Cs3TaO8 (I-42m) | LDA | formation energy -1.7 eV per atom
ScInN2 (Amm2), neutral In vacancy (site 3 of 3), 24-atom cell, from the pure elements | PBE | formation energy 4.1 eV
ordered Sc0.625Al0.375N (No. 12), neutral vacant aluminum site (Va_Al) (site 2 of 2), 32-atom cell | HSE06 (remark: doubtful: the moment doesn't fit the electron count, so bands are partly filled on this k-mesh) | calculated widest gap near the Fermi level 0.991 eV | calculated gap between filled and empty levels 0.000 eV | net spin moment of the cell 2 μB | largest spin moment on one atom 0.295 μB
CdHgAsI(11-20) surface (No. 160), 6.7 Å film | MACE-MPA-0 (machine-learned potential) | surface energy 0.1 J/m²
Ti2ZrSe4Te2 (C2/m) | rev-vdW-DF2 | formation energy -1.1 eV per atom
SrCaVTaO6 (No. 47) | PBE (remark: doubtful: the cell and its end members may not have kept one structure) | energy of mixing from Sr2VTaO6 and Ca2VTaO6 in the P4/mmm structure 1.244 meV/atom
C15 ScAl2 (Fd-3m) | PBE (remark: doubtful) | density of states within about 0.4 eV of the Fermi level 0.546 states/eV per atom
B4N3P (No. 8) | PBEsol | shortest distance between two atoms 1.455 Å
Ga3AsSb2 (No. 156) | revPBE (remark: doubtful) | density of states within about 0.4 eV of the Fermi level 0.052 states/eV per atom
SrCa4La3 (No. 229) | PBE | formation energy 0.1 eV per atom
ordered Ge0.5Si0.5O2(100) surface (No. 65), 9.2 Å film | HSE06@PBE | electron affinity 5.0 eV
Mg2Sn2As3(11-20) surface (No. 160), 4.0 Å film | PET-OMAD-S (machine-learned potential) | surface energy 0.5 J/m²
TaWMo3P5 (P3m1) | LDA | density of states within about 0.4 eV of the Fermi level 0.406 states/eV per atom
ordered AlP0.25As0.5Sb0.25 (No. 25), phosphorus-site silicon (Si_P), 1 in 4 | PBE (remark: doubtful: it includes the strain energy of another functional's geometry) | substitution energy 2.1 eV
Ni3Fe(100) surface (No. 59), 6.1 Å film | PBE | calculated band gap 0.0 eV
Ca3CdC4O12 (No. 2) | r2SCAN | volume 12 Å³ per atom
Mg3Zn2O5 (R-3m), In substituting for Mg (site 2 of 2), 1 in 12 | MACE-MPA-0 (machine-learned potential) | substitution energy 4.2 eV
Ag (Fm-3m), (110) surface, 7.2 Å film | LDA (remark: doubtful: it includes the strain energy of another functional's geometry) | surface energy 1.4 J/m²; vs observed: Ag (Fm-3m): mean surface energy = 1.1 J/m² (at the melting point)
ordered Hf0.5Ti0.5AsBr (No. 6) | LDA | volume 23 Å³ per atom
Pt2Ni(0001) surface (No. 164), 19.4 Å film | SevenNet-l3i5 (machine-learned potential) | surface energy 1.1 J/m²
ordered Sn0.75Ge0.25Se (No. 221) | LDA | volume 24 Å³ per atom
Fe3Co2Ni(110) surface (No. 123), 4.1 Å film | PBE | magnetic moment 2.1 μB per atom
In (I-43m), Mg substituting for In (site 1 of 4), 1 in 29 | SevenNet-l3i5 (machine-learned potential) | substitution energy 0.1 eV
L12 MnPt3 (Pm-3m), (111) surface, 9.1 Å film | MACE-MPA-0 (machine-learned potential) | surface energy 1.7 J/m²